Simulation summary

tantalum nickel ruthenium boride (Ta2NiRu5B2) (P4/mbm, #127) by DFT (r2SCAN) => dNN(Ru–B) 2.16 angstrom, dNN(Ni–Ru) 2.54 angstrom, dNN(Ta–B) 2.55 angstrom
FePO4 (ferric phosphate) (P-1, #2) by r2SCAN+U => dNN(P–O) 1.52 angstrom, dNN(Fe–O) 1.88 angstrom
MnZr2Se4 (C2/m) by DFT (r2SCAN) => dNN(Mn–Se) 2.64 angstrom, dNN(Zr–Se) 2.70 angstrom
potassium silver yttrium bromide (KAg2YBr6) (R3, #146) by r2SCAN+rVV10 => dNN(Y–Br) 2.80 angstrom, dNN(Ag–Br) 2.83 angstrom, dNN(K–Br) 3.14 angstrom
Hf-Pt-Ga compound HfPt2Ga2 (Pmmn, #59) by DFT (r2SCAN) => dNN(Pt–Ga) 2.54 angstrom, dNN(Hf–Pt) 2.64 angstrom
BaBSe3 (C2/m, #12) by r2SCAN+rVV10 => dNN(B–Se) 1.90 angstrom, dNN(Ba–Se) 3.23 angstrom
C2H6ONCl (P2_1/m, #11) by r2SCAN+rVV10 => dNN(H–N) 1.02 angstrom, dNN(H–O) 1.02 angstrom, dNN(C–H) 1.09 angstrom, dNN(C–N) 1.30 angstrom, dNN(H–Cl) 1.88 angstrom
Ce-Pd-Ga compound CePdGa (Pnma, #62) by DFT (r2SCAN) => dNN(Pd–Ga) 2.65 angstrom, dNN(Ce–Pd) 2.92 angstrom
Ba-Pd-Ag compound BaPd2Ag10 (Fmmm, #69) by DFT (r2SCAN) => dNN(Pd–Ag) 2.74 angstrom, shortest Ag–Ag distance 2.76 angstrom, dNN(Ba–Ag) 3.37 angstrom
ordered Ba0.5Sr0.5AuBi (P-3m1, #164) by r2SCAN+rVV10 => dNN(Au–Bi) 2.82 angstrom, dNN(Sr–Au) 3.46 angstrom, dNN(Ba–Bi) 3.62 angstrom
magnesium rhodium germanide (Mg2Rh2Ge) (P4/mbm, #127) by DFT (r2SCAN) => dNN(Rh–Ge) 2.38 angstrom, dNN(Mg–Rh) 2.69 angstrom
Mn-Pt-In compound MnPt15In4 (P4/mmm, #123) by DFT (r2SCAN) => dNN(Mn–Pt) 2.76 angstrom, shortest Pt–Pt distance 2.76 angstrom, dNN(Pt–In) 2.83 angstrom
Ca-Ag compound CaAg2 (Fd-3m, #227) by DFT (r2SCAN) => shortest Ag–Ag distance 2.86 angstrom, dNN(Ca–Ag) 3.36 angstrom
CaRh3Sn6 (Cmcm) by DFT (r2SCAN) => dNN(Rh–Sn) 2.53 angstrom, dNN(Ca–Sn) 3.35 angstrom
CuAgI2Br6 (P-1, #2) by r2SCAN+rVV10 => dNN(Cu–Br) 2.42 angstrom, dNN(Ag–Br) 2.59 angstrom, dNN(I–Br) 2.65 angstrom
TiIr4Ga3 (Pmma) by DFT (r2SCAN) => dNN(Ir–Ga) 2.60 angstrom, dNN(Ti–Ir) 2.66 angstrom
Ba-Pt-Ag compound Ba5PtAg (P2_1/m, #11) by DFT (r2SCAN) => dNN(Ba–Pt) 3.09 angstrom, dNN(Ba–Ag) 3.40 angstrom
Cd2CP2O6Cl2·5H2O (P-1, #2) by r2SCAN+rVV10 => dNN(H–O) 0.97 angstrom, dNN(P–O) 1.52 angstrom, dNN(C–Cl) 1.79 angstrom, dNN(Cd–O) 2.20 angstrom
C14H28CoN2O12 (P-1, #2) by r2SCAN+U+rVV10 => dNN(H–O) 0.98 angstrom, dNN(H–C) 1.08 angstrom, dNN(C–O) 1.26 angstrom, dNN(N–C) 1.34 angstrom, shortest C–C distance 1.38 angstrom, dNN(Co–O) 2.05 angstrom
thallium calcium chromium fluoride (TlCaCrF6) (Imma, #74) by r2SCAN+U => dNN(Cr–F) 1.89 angstrom, dNN(Ca–F) 2.20 angstrom, dNN(Tl–F) 2.89 angstrom
Ba3ScHf2O9 (P-3m1) by DFT (r2SCAN) => dNN(Hf–O) 2.07 angstrom, dNN(Sc–O) 2.11 angstrom, dNN(Ba–O) 2.94 angstrom
holmium gold germanide (HoAuGe) (P6_3mc, #186) by DFT (r2SCAN) => dNN(Au–Ge) 2.62 angstrom, dNN(Ho–Ge) 2.96 angstrom
SnY4CSb (Cmcm, #63) by DFT (r2SCAN) => dNN(Y–C) 2.40 angstrom, dNN(Y–Sn) 3.14 angstrom, dNN(Y–Sb) 3.16 angstrom
AgRb2SbS4 (P2_1/c, #14) by r2SCAN+rVV10 => dNN(Sb–S) 2.34 angstrom, dNN(Ag–S) 2.51 angstrom, dNN(Rb–S) 3.28 angstrom
lanthanum manganese germanide (LaMn6Ge6) (Amm2, #38) by DFT (r2SCAN) => shortest Ge–Ge distance 2.44 angstrom, dNN(Mn–Ge) 2.56 angstrom, dNN(La–Ge) 2.88 angstrom
V-Ni compound VNi7 (Fm-3m, #225) by DFT (r2SCAN) => shortest Ni–Ni distance 2.47 angstrom, dNN(V–Ni) 2.47 angstrom
potassium chromium sulfide (K5Cr2S6) (Cc, #9) by r2SCAN+rVV10 => dNN(Cr–S) 2.14 angstrom, dNN(K–S) 3.04 angstrom
lithium iron vanadium oxide (Li2Fe3VO8) (R-3m, #166) by r2SCAN+U => dNN(V–O) 1.89 angstrom, dNN(Li–O) 1.93 angstrom, dNN(Fe–O) 1.97 angstrom
Cs2CaPuI6 (Fm-3m) by r2SCAN+U => dNN(Ca–I) 3.09 angstrom, dNN(Pu–I) 3.19 angstrom, dNN(Cs–I) 4.44 angstrom
indium tantalum fluoride (InTaF6) (P1, #1) by DFT (r2SCAN) => dNN(Ta–F) 1.90 angstrom, dNN(In–F) 2.75 angstrom
sodium indium chromium sulfide (NaInCr4S8) (F-43m, #216) by DFT (r2SCAN) => dNN(Cr–S) 2.37 angstrom, dNN(In–S) 2.49 angstrom, dNN(Na–S) 2.54 angstrom
lanthanum rhodium silicide (La2RhSi) (Amm2, #38) by DFT (r2SCAN) => dNN(Rh–Si) 2.51 angstrom, dNN(La–Rh) 2.97 angstrom, dNN(La–Si) 3.06 angstrom